Crystal	Symmetry	System	Functional	Result
C₈H₁₀N₂O₆	No. 1	-	M11	calculated band-gap energy 9.7 eV
TiBi	Pm-3m	-	MACE-MPA-0 (machine-learned potential)	ΔEf 0.0 eV atom⁻¹
Lu₃PbC	No. 221	using the Lu₃SnC cell parameters	PET-OMat-S (machine-learned potential)	arithmetic mean of the Voigt and Reuss shear moduli 67.50 GPa; aggregate Young's modulus Y (VRH) 162.8 GPa; second-order elastic constant C11 199.1 GPa; second-order elastic constant C12 38.60 GPa; second-order elastic constant C44 60.12 GPa; ν (Hill average) 0.205
HfTiGe	No. 189	+2% [112̄0] uniaxial strain, lateral dimensions fixed	r²SCAN	calculated band-gap energy 0.0 eV
Co₇Ag	No. 42	+3% biaxial strain parallel to (001)	PBEsol	DOS within ~0.2 eV of EF 1.021 states/eV per atom; DOS spin polarization near EF -70.09 %; max. atomic spin moment ms 1.670 Bohr magnetons; mean biaxial stress (tension positive) 9.706 GPa
CdZn₅SSe₅	No. 156	under uniaxial strain of -2.4% in the [112̄0] direction	r2SCAN0	calculated lowest direct bandgap 3.221 eV
Sn3SeTe2	I4/mmm	+1% uniaxial strain along [001]	MS-B86bl	total energy per atom referenced to zero strain 1.123 meV/atom; uniaxial stress (+ tensile, − compressive) 1.165 GPa
Sc₃NiZn₂	No. 123	-	r2SCAN-L	ΔEf -0.4 eV atom⁻¹
PdAgZnAl	No. 216	-	HSE06	DOS within ~0.4 eV of EF 0.239 states/eV per atom
PbCdTe₂	No. 115	-	PBEsol	directionally averaged hole effective mass (harmonic mean) 0.573 m₀
Pd₆Au₅In	No. 10	using the Pd₆Au₅Ag cell parameters	MACE-MPA-0 (machine-learned potential)	arithmetic mean of the Voigt and Reuss shear moduli 41.53 GPa; aggregate Young's modulus Y (VRH) 113.6 GPa; ν (Hill average) 0.367; polycrystalline longitudinal elastic wave velocity vl 3.715 km/s; vt (polycrystal) 1.700 km/s; Debye characteristic temperature from elastic data 223.0 K
MgSb₄O₈	No. 2	using the MgBi₄O₈ cell parameters	r²SCAN	electron band mass 0.96 m₀